First-principles data

ωB97M-V/SMD//B3LYP-D4 with no outer waters predicts that [Zr(C2H3O2)2(OH)3]⁻ dissolved in water (distorted pentagonal bipyramidal, singlet, ligand bound by 4 carboxyl O; ligand, in any protonation state: acetate) has a partial charge on Zr from IAO population analysis of 1.69 e, a mean intrinsic atomic orbital charge per acetate ligand of -0.58 e, an average IAO charge per hydroxide ligand of -0.51 e and an IAO charge on the most positive H of 0.391 e.

r2SCAN+rVV10 gives Er-doped polar orthorhombic HfO2 (Pca2₁) with Er on 6.25% of cation sites and charge-compensating vacancies on 1.56% of O sites (epitaxially strained to the (111) plane of the polar phase at +2% biaxial strain, in its own lowest-energy orientation, single Hf30Er2O63 SQS) a mean q_B(Er) of 2.21 e, a mean q_B(Hf) of 2.73 e and a mean q_B(O) of -1.37 e.

ωB97M-V/SMD//B3LYP-D4 gives the aqueous oxidation of the Ge-Ge bond of GeH-Ge at a corner of a ten-atom cage cut from germanium and capped with H, as on a (111) face (a cluster model of germanium) by H2O2 (3 further explicit waters, etchant at 1 mol/L, one-step oxidation) (remark: this method missed its lab check) a Gibbs free energy of association of the separated reactants into the reactant complex at 25 °C of 24.6 kJ mol⁻¹ and a Gibbs free energy of the product complex relative to the separated reactants at 25 °C of -314.2 kJ mol⁻¹.

LAK on r2SCAN+rVV10 geometries gives 2H-MoSe2:Cl (P63/mmc, 6.25% Se-site substitution, [Cl] = 2.0×10²¹ cm⁻³) (bulk, supercell with neutral dopants, fixed undoped r2SCAN+rVV10 lattice, Wyckoff site symmetry 3m, spin-orbit coupling omitted) (remark: not checked against measurements; another form is close in energy, and other methods may prefer it; its carriers are neither clearly free nor bound) a total moment μ_tot per dopant of 0.99 Bohr magnetons, an on-site magnetic moment of chlorine of 0.04 Bohr magnetons and a spin moment on the atoms adjacent to Cl of 1.29 Bohr magnetons.

PBEsol ΔSCF on HSE06 geometries predicts that a C atom (bonded to 4 Si at 1.84 to 1.92 Å; 3.1 Å from the defect's centre; 1.9 Å into the 4H-SiC from the interface) at a C vacancy (charge +2; 3.7 Å into the 4H-SiC from the interface) in a stack of SiO2 on 4H-SiC(1-100) (remark: atoms' shifts narrowly missed their lab check; one small model of the interface) has an E_B(C 1s, with defect) − E_B(C 1s, same atom without defect) of 1.01 eV, a C 1s initial-state shift referenced to the same atom without the defect of 1.18 eV and a ΔE_B^final(C 1s), screening term only, vs. the same atom without the defect of -0.17 eV.

optB86b-vdW gives PtSSe/ZrS2 heterobilayer (top/bottom) in AbC/AcB stacking, upper layer Se-Pt-S bottom to top (registry given bottom first, anions in caps, strained to a shared lattice constant a) (remark: not checked against measurements; sensitive to the choice of valence shells) an interlayer spacing d (between the facing atomic planes) of 2.997 angstrom.

HSE06 (partly with r2SCAN force constants) + T-matrix and Boltzmann transport predicts that an iron substitutional on aluminum (Fe_Al) in alpha-Al2O3 (1 × 10^20 defects per cm^3, each with charge +1 and 2 unpaired electrons, no phonon scattering by free carriers) (remark: the same calculation in r2SCAN missed its lab check on dopants that give free carriers; the defect's scattering is probably a little low; leaves out scattering by the defect's spin or reorientation; the change in the bonds probably reaches beyond the atoms calculated) has an average defect scattering rate of 2 THz phonons from the force-constant difference alone of 0.26 ns⁻¹, an average defect scattering rate of 3 THz phonons from the force-constant difference alone of 1.5 ns⁻¹, an average defect scattering rate of 4 THz phonons from the force-constant difference alone of 5.6 ns⁻¹, an average defect scattering rate of 6 THz phonons from the force-constant difference alone of 43 ns⁻¹, an average defect scattering rate of 8 THz phonons from the force-constant difference alone of 54 ns⁻¹ and an average defect scattering rate of 12 THz phonons from the force-constant difference alone of 72 ns⁻¹.

r2SCAN meta-GGA predicts that a complex of a silicon substitutional on zirconium and a niobium substitutional on zirconium (Si_Zr–Nb_Zr) in monoclinic ZrO2 [P21/c, monoclinic] (charge +1, C1 symmetry, local vibrational mode: the 2nd highest of 2, mainly a stretch of O-Si) has a normalized kinetic energy distribution (KED) weight in the mode for a neighboring O atom 1.65 Å away from the defect's Si of 0.62, a fraction of the mode's kinetic energy localized on the defect's Si atom of 0.26 and a normalized kinetic energy distribution (KED) weight in the mode for a neighboring O atom 1.71 Å away from the defect's Si of 0.04.

optB88-vdW on rev-vdW-DF2 geometries gives an ordered monolayer of the carboxylic acid C13H26O2 (R-COOH → RCOO* + H*, R = dodecyl, H* on a surface anion) on uncovered β-Ga2O3 (010) surface (grafting density 2.91 molecules/nm², 2 per simulation cell) (remark: this kind of calculation missed its lab check; such changes were mostly too negative) a work function shift ΔΦ on coating (vacuum-level step, excluding band bending) of -1.51 eV.

optB88-vdW//rev-vdW-DF2 gives the reaction SiH3N(CH3)2* → SiH2N(CH3)2* + H* on Si-terminated CoSi2(111) precovered with 2.7 Me-amd per nm² (1.49 nm² cell, Me-amd: N,N'-dimethylacetamidinate) (remark: the same calculation in rev-vdW-DF2 missed its lab check on clean surfaces' barriers; an adsorbed state may be short-lived; the layer has a lower arrangement that the search missed) an activation barrier relative to the adsorbed reactant of 0.79 eV.

PBEsol ΔSCF on r2SCAN+rVV10 geometries gives an S atom (in COS; bonded to C, and to Hf of the surface) of reacted COS (turned into CHO2S (with OH from the slab, on Hf)) on HfO2(-111) (monoclinic, hydroxylated, 2.3 terminal OH nm⁻² + 2.3 bridging OH nm⁻²) (surface coverage 0.76 nm⁻²) (remark: its lab check passed, but had no case like this; other products may be lower) a binding energy E_b of the sulfur 2p3/2 level with respect to the vacuum level of the surface without adsorbates (calibrated to one measured line) of 167.43 eV.

LC-ωPBE-D3(BJ)/SMD//B3LYP-D4 predicts that the oxidation of the Si-Si bond in the silicon cluster model SiF3-SiH2SiH3 by H2O2 in aqueous solution (1 M etchant, +3 explicit H2O, multi-step oxidation) (remark: this method missed its lab check; in ωB97M-V/SMD it lies below a neighboring minimum, so is no barrier from that side) has a free energy of the hydrogen-transfer transition state TS2 with respect to the isolated reactants at 25 °C of 26.8 kJ mol⁻¹.

HISS gives an oxygen monovacancy (V_O) in α-SnO (N↑ − N↓ equivalent to 1 μB at q = +1 and 0 μB at q = 0) (remark: one charge is never the lowest (negative U)) a mass-weighted atomic displacement between the relaxed +1 and 0 charge states of 3.19 amu^½ Å and a max. atomic displacement, +1/0 of 0.14 angstrom.

BEEF-vdW on rev-vdW-DF2 geometries gives an ordered monolayer of the alkyne C20H38 (R-C≡CH → RCC* + ½ H2, R = octadecyl) on bare Co(0001) (3.81 molecules per nm², 1 per cell) (remark: not checked against measurements; uncertain by about 0.2 μB) a m_spin(coated FM slab) − m_spin(uncoated FM slab) of -1.2 μB per molecule.

HSE06 hybrid DFT gives a hydrogen substitutional on selenium (H_Se) in Ge4Se3S [P-1, triclinic] (atomically ordered alloy, substitution at the 2i Wyckoff site, 3 neighbouring Ge atoms, average site–Ge distance 2.57 Å) a r_min(H–Ge), charge state q = +1 of 1.80 angstrom, a H dopant offset from the lattice site at q = +1 of 0.95 angstrom, a r_min(H–Ge), charge state q = -1 of 1.59 angstrom and a H dopant offset from the lattice site at q = -1 of 1.36 angstrom.

LC-ωPBE-D3(BJ)/SMD//B3LYP-D4 with no outer waters predicts that the aqueous conversion of [Fe(C6H6NO6)(H2O)2] (distorted octahedral, sextet, ligand bound by 1 amine N and 3 carboxyl O) to [Fe(C6H6NO6)(H2O)] (trigonal bipyramidal, sextet, ligand bound by 1 amine N and 3 carboxyl O) (balanced by liquid water; ligand, in any protonation state: nitrilotriacetate) (remark: not checked against measurements) has a standard-state Gibbs free energy change (25 °C) of 8.4 kJ mol⁻¹.

r2SCAN meta-GGA predicts that the Sn-doped (11-24)[1-100] symmetric tilt grain boundary in hcp Ru (occupying Ru lattice sites, 1.55 solutes per nm²) has a min. Sn-Ru interatomic distance, d_min of 2.80 angstrom, a q_Bader(Sn solute) of 0.53 e and an expansion normal to the boundary relative to the clean boundary of 0.08 angstrom.

r2SCAN+rVV10 predicts that a wurtzite Al0.67Sc0.33N(0001) film sandwiched between Ti-terminated TiN(111) electrodes under short-circuit conditions (8 cation planes thick, ordered alloy with zigzag chains of the rarer cation, rock-salt TiN strained to fit the film, abrupt single-domain model, with Pt in place of the metal of the electrode's first plane at its top interface, polarized toward the top interface, at the interface that the polarization points toward) (remark: not checked against measurements; the electrode is strained by up to 5.6%; an electrode reconstructed) has a number of contacts per unit area between film Sc and electrode Pt atoms of 14.5 per nm², a minimum distance between Sc in the film and Pt in the electrode of 2.52 angstrom and an average contact length d_avg from scandium in the film to platinum in the electrode of 3.08 angstrom.

HSE06 on r2SCAN geometries gives an H on metal at an O vacancy holding one H (charge -1; with two electrons trapped on metals) in amorphous In-Ga-Zn oxide (In:Ga:Zn = 4:1:1) (remark: such values missed their lab check, which had only other elements; a learned potential made the glass; most sites may ionize in a larger cell; some sites aren't minima in HSE06; some sites include a lasting rearrangement of the glass; most sites are probably less stable than at charge +1) a ²H quadrupole coupling e²qQ/h (C_Q), average magnitude over 23 sites of 0.061 MHz, a ²H C_Q magnitude (min. of 23 sites) of 0.029 MHz, a ²H C_Q magnitude (max. of 23 sites) of 0.096 MHz, a spread (1 s.d.) in the absolute value of the nuclear quadrupole coupling constant C_Q of ²H among 23 sites of 0.017 MHz, a site-averaged ²H quadrupolar coupling magnitude abs(C_Q) over 3 sites bonded to 1 In of 0.062 MHz and a site-averaged ²H quadrupolar coupling magnitude abs(C_Q) over 6 sites bonded to 2 In of 0.062 MHz.

DD-r2SCAN gives Mo on C's site in C [Fd-3m] (in its lowest form at each charge) an acceptor ionization energy (0/−) of 4.27 eV, a pressure coefficient of the (0/-1) charge transition level with respect to the valence band edge of 1 meV/GPa and a pressure coefficient of E_C − ε(0/-1) of 4 meV/GPa.

LAK on r2SCAN geometries gives a Ga atom (bonded to 4 O and 1 H; to 4 O without the defect; 2.10 Å from the defect) at an O vacancy with one H 2.0 Å away (charge -1; as H on metal; the missing O was bonded to 2 Ga and 2 Zn; the metals nearest to the vacant site are Ga at 1.5 Å, Zn at 1.6 Å, Ga at 2.0 Å, Zn at 2.7 Å and Zn at 2.8 Å) in amorphous GaZnO_x (Ga/Zn = 2/1) (remark: such values missed their lab check; a learned potential made the glass; metals trap two of the electrons) a ⁷¹Ga quadrupolar coupling constant C_Q of 13.9 MHz.

PBEsol on r2SCAN+rVV10 geometries gives a tetragonal PbZr0.5Ti0.5O3(001) thin film (space group P4mm) with gold (001) top and bottom electrodes shorted together (17 cation layers thick, (Zr,Ti)O2-terminated, ordered alloy, fcc Au electrodes strained to the film, abrupt single-domain model) (remark: the same calculation in HSE06 missed its lab check; sensitive to the k-mesh) a Schottky barrier for electrons Φ_Bn (P away from the contact) of 1.75 eV, a conduction-band offset from the electrode Fermi level (P toward the interface) of 0.62 eV, a p-type Schottky barrier with polarisation pointing away from the interface of 0.66 eV and a p-type Schottky barrier with polarisation pointing towards the interface of 1.79 eV.

r2SCAN meta-GGA gives a complex of fluorine at an interstitial site and a phosphorus substitutional on nitrogen (F_i–P_N) in wurtzite GaN [P63mc, hexagonal] (charge +3, C1 symmetry, local vibrational mode: the 3rd highest of 5, mainly a stretch of Ga-P, in a phonon gap) (remark: its lab check passed, but had no case like this; the structure may be metastable in r2SCAN) a wave number within the harmonic approximation of 471 cm-1.

HSE06 hybrid DFT predicts that a complex of a boron monovacancy and a beryllium substitutional on boron (V_B–Be_B) in h-BN [P63/mmc, hexagonal] (at the measured lattice, charge -1, spin 1/2, about C1 symmetry, nucleus: N with 2 B at 1.39 to 1.41 Å, with the most spin) has a PAW-sphere p spin population of the atom of 0.559 electrons.

r2SCAN molecular dynamics gives the recoil ejection of H from the surface of rearranged form of amorphous InGaZnO4 with OH (kick along the outward normal to the H atom, which has 1 H-O bond to the surface and is outermost, 1.16 nm² cell at 0 K, one trajectory after a recoil of 6.049 eV) (remark: a learned potential made the glass) a kinetic energy of H along the surface normal at t = 1.67 fs of 4.16 eV, a kinetic energy of H along the surface normal at t = 3.85 fs of 1.68 eV, a kinetic energy of H along the surface normal at t = 7.53 fs of 0.49 eV and a kinetic energy of H along the surface normal at t = 15.1 fs of 0.17 eV.

HSE06-D3(BJ)//r2SCAN+rVV10 with a ωB97M-V cluster correction predicts that the etch step (*Ge)3GeBr + HCl(g) → (*Ge)2GeBrCl + *GeH (HCl breaking the Ge-Ge back bond) on Ge(111) whose top-layer Ge atoms each carry one H (periodic surface cell, 1.25 nm² in area) (remark: not checked against measurements) has an adsorption energy E_ads prior to reaction, with negative values for exothermic adsorption of -0.22 eV and an energy of the product relative to the separated reactants of 0.57 eV.

r2SCAN meta-GGA gives a (0001)-oriented TiSi2 surface [P6222, hexagonal] (C40-type, relaxed 1×1 slab of thickness 19.7 Å, cleaved between layers 2.19 Å apart, each face terminated by Ti and Si atoms) a workfunction of 3.75 eV. Experiment gives TiSi2 (Fddd) a work function of 3.95 eV.

r2SCAN+rVV10 gives the band of the symmetric Si-C stretch of CH3 bonded to Si (mixed with the symmetric Si-O stretch of O bonded to two Si; one mode per cell) at the reacting site before the step O-SiMe3* + ZrCp(NMe2)3 → O-Zr(C5H5)(NMe2)2* + SiMe3(NMe2) (earlier: SiMe3(NMe2) binds at O-H and loses NMe2 as HNMe2) on hydroxylated α-cristobalite SiO2(101) (single silanols, 4.9 OH/nm²) (computational cell 1.6 nm² in area) (remark: such values missed their lab check in r2SCAN+rVV10; less sure, as it couples to atoms that were held) a wave number (harmonic) of 600 cm-1 and a harmonic frequency of the deuterated isotopologue (D replacing H) of 545 cm-1.

r2SCAN meta-GGA predicts that an In atom (bonded to 6 O; 3.99 Å from the defect) at an O vacancy holding one H (charge +1; as H on metal; the missing O was bonded to 3 In and 1 Zn; nearest metals In at 2.0 Å, In at 2.3 Å, Zn at 2.6 Å, In at 2.7 Å and In at 3.6 Å) in amorphous InZnO_x (In/Zn = 1/3) (remark: not checked against measurements; a learned potential made the glass; without the cell's charged background, about 0.2 eV higher per unit of positive charge; with the core hole its sign may differ) has an initial-state In 1s core-level shift (CLS) from the mean In binding energy in the defect-free film of -0.46 eV and an initial-state indium 1s core-electron binding energy minus that of the same atom without the defect of 0.11 eV.

r2SCAN-D4/SMD//B3LYP-D4 with no outer waters and a literature proton hydration energy gives the reaction [Cd(C2HO4)(H2O)5]⁺ ⇌ [Cd(C2O4)(H2O)4] + H2O + H⁺ in aqueous solution (ligand, in any protonation state: oxalate) (remark: the same calculation in ωB97M-V/SMD missed its lab check; the method's mean absolute error on like measurements is 4.0 log units) an acid dissociation exponent at 25 °C of 1.2.

HSE06 hybrid DFT predicts that a complex of a silicon monovacancy and a phosphorus substitutional on silicon (V_Si–P_Si) in hafnon (HfSiO4) (charge 0, spin 1/2, about C1 symmetry, nucleus: O with 2 Hf at 1.94 to 1.97 Å, 2.5 Å from the atom with the most spin) (remark: the sign means little, as η is near 1) has a ¹⁷O quadrupolar coupling constant C_Q of -0.78 MHz and an asymmetry of the EFG tensor of 0.99.

GGA-PBEsol predicts that diffusion of the pair of substitutional B and a vacancy on Si sites along the (114)[1-10] symmetric tilt grain boundary in C11b WSi2 (remark: not checked against measurements) has a [1-10] migration barrier of 1.26 eV, a [22-1] migration barrier of 2.63 eV, an excess migration barrier over bulk for the easiest direction of 0.57 eV and a migration barrier in the easiest direction minus the bulk's, plus the segregation energy of -2.42 eV.